Crystal; Space group; Case; Theory; Result
ordered Cu2GeTe2.5Se0.5; P1, #1; -; DFT (PBEsol); E_form -0.07 eV/atom
Rb2NbCl6; Fm-3m, #225; (111) surface plane, 11.5 Å thick film; DFT (PBEsol); density of states within about 0.2 eV of the Fermi energy 1.161 states/eV per atom